Calculated properties

r²SCAN+U predicts that KNaPuCl<sub>6</sub> (space group P-31c) has a ⟨q<sub>Bader</sub>⟩(K) of 0.89 e, a ⟨q<sub>Bader</sub>⟩(Na) of 0.89 e, a ⟨q<sub>Bader</sub>⟩(Pu) of 2.32 e and a ⟨q<sub>Bader</sub>⟩(Cl) of -0.68 e. r²SCAN predicts that ZrMoN (space group P4/nmm) has a Zr 4d PDOS per atom integrated over occupied states of 2.5, an occupied Zr 4d band centre relative to E<sub>F</sub> of -3.60 eV, a Mo 4d PDOS per atom integrated over occupied states of 5.1, an occupied Mo 4d band centre relative to E<sub>F</sub> of -2.35 eV, a N 2p PDOS per atom integrated over occupied states of 4.1 and an occupied N 2p band centre relative to E<sub>F</sub> of -4.91 eV. r²SCAN gives Rb2PtF6 (space group P-3m1) a conduction-band density-of-states effective mass of 16 m_e, a conduction band effective density of states N<sub>c</sub> at 300 K of 1.6e+21 per cm³, a splitting between the lowest and second-lowest conduction bands of 0.05 eV, an effective hole mass of 11 m_e, a density of states effective mass of holes of 21 m_e and an effective density of states at the valence band edge at 300 K of 2.4e+21 per cm³. r²SCAN with spin–orbit coupling predicts that AgAlCr4Te8 (space group F-43m) has an orbital moment per Al atom (M ∥ a) of 0.002 μ_B and an orbital moment per Cr atom (M ∥ a) of 0.016 μ_B. r²SCAN+rVV10 gives La<sub>3</sub>InTe<sub>2</sub> (space group Immm) a Fermi-level DOS including spin-orbit effects of 0.30 per eV per atom. r²SCAN gives La<sub>4</sub>NiGe<sub>2</sub> (space group P2<sub>1</sub>/m) a ⟨q<sub>Bader</sub>⟩(La) of 1.14 e, a ⟨q<sub>Bader</sub>⟩(Ni) of -1.11 e and a ⟨q<sub>Bader</sub>⟩(Ge) of -1.73 e. r²SCAN predicts that LaPd7As2 (space group I4/mmm) has an interband imaginary permittivity ε″ at 3 eV of 13 and an interband imaginary permittivity ε″ at 5 eV of 8.7. r²SCAN gives YIrZn11 (space group C2/m) a Bader volume averaged over Y sites of 15.9 Å3, a Bader volume averaged over Ir sites of 21.0 Å3 and a Bader volume averaged over Zn sites of 14.6 Å3.